Simulation summary

| compound | symmetry | system | method | remark | result |
|---|---|---|---|---|---|
| ordered YPt$_{2}$In$_{0.5}$Ga$_{0.5}$ | P$\bar{3}$m1 | (10$\bar{1}$0) surface plane, thickness t = 3.8 Å | DFT (LDA) | doubtful | electronic density of states near the Fermi level (within about 0.2 eV) 0.588 states/eV per atom |
| Nb$_{6}$Mo$_{5}$Rh | Immm | (001) surface plane, thickness t = 13.5 Å | DFT-PBEsol | - | electronic density of states near the Fermi level (within about 0.2 eV) 0.811 states/eV per atom |
| ScV$_{2}$ | I4/mmm | - | DFT-PBEsol | - | electronic density of states near the Fermi level (within about 0.2 eV) 0.994 states/eV per atom; average Fermi velocity 2.673 10⁵ m/s; modulus of rigidity (Hill average) 54.32 GPa; Hill-averaged Young's modulus 140.7 GPa; second-order elastic constant C$_{11}$ 199.4 GPa; second-order elastic constant C$_{12}$ 74.27 GPa |
| ordered Zr$_{0.5}$Ti$_{0.5}$NbN$_{2}$ | P3m1 | (11$\bar{2}$0) surface plane, thickness t = 6.0 Å | DFT-PBEsol | - | electronic density of states near the Fermi level (within about 0.2 eV) 0.680 states/eV per atom |
| ScAl$_{2}$ | P6$_{3}$/mmc | (10$\bar{1}$0) surface plane, thickness t = 4.6 Å | DFT-PBEsol | - | electronic density of states near the Fermi level (within about 0.2 eV) 0.582 states/eV per atom |
| TiNiCuAl | F$\bar{4}$3m | - | MVS | - | electronic density of states near the Fermi level (within about 0.2 eV) 0.460 states/eV per atom; average Fermi velocity 3.115 10⁵ m/s |
| MoCoNi$_{2}$ | I4/mmm | (100) surface plane, thickness t = 3.5 Å | DFT-PBEsol | - | electronic density of states near the Fermi level (within about 0.2 eV) 1.483 states/eV per atom |
| Hf$_{5}$Ru$_{4}$Co | P4/mmm | (110) surface plane, thickness t = 9.1 Å | DFT-HSE06 | - | electronic density of states near the Fermi level (within about 0.2 eV) 0.408 states/eV per atom |
| Hf$_{2}$Ni$_{2}$Zn$_{3}$ | C2/m | (100) surface plane, thickness t = 12.3 Å | optPBE-vdW | - | electronic density of states near the Fermi level (within about 0.2 eV) 0.695 states/eV per atom |
| La5InSe4 | I4/m | (100) surface, 9.7 Å film | DFT-HSE06 | - | electronic density of states near the Fermi level (within about 0.2 eV) 0.431 states/eV per atom |
| WCo$_{2}$Ni | I4/mmm | (100) surface plane, thickness t = 5.4 Å | DFT-r2SCAN | - | electronic density of states near the Fermi level (within about 0.2 eV) 1.509 states/eV per atom |
| HfNbCSn | P$\bar{3}$m1 | (11$\bar{2}$0) surface plane, thickness t = 6.5 Å | DFT-PBEsol | - | electronic density of states near the Fermi level (within about 0.2 eV) 0.667 states/eV per atom |